DFT results

Crystal, Symmetry, Method, "Energy of mixing ΔE_mix (reference states: HgZnSe2 and HgMgSe2, both in space group I-42d) [meV atom⁻¹]"
Hg2MgSe4Zn, "I-4, tetragonal", OFR2, 2.626